DFT results

compound	symmetry	system	method	remark	result
In3Al4P6As	Cm	neutral missing In atom (VIn) (site 2 of 3), 42-atom supercell	DFT (LDA)	doubtful: the moment doesn't fit the electron count, so bands are partly filled on this k-mesh	total spin magnetic moment of the cell 1.169 μB; highest spin moment of any atom 0.456 μB
Zr6CN2	P-31m	neutral missing Zr atom (VZr), 27-atom supercell, referenced to the pure elements	DFT-PBEsol	-	defect formation enthalpy ΔH_f 3.98 eV
RuRh2Ga3 intermetallic	P4/mmm	neutral missing Ga atom (VGa) (14-fold site), 24-atom supercell, referenced to the pure elements	DFT-PBEsol	-	defect formation enthalpy ΔH_f 2.85 eV
La2Sc2Ge2N	I4/mmm	-	r2SCAN-L	-	electronic DOS in a window of about ±0.4 eV centered on the Fermi energy 0.638 states/eV per atom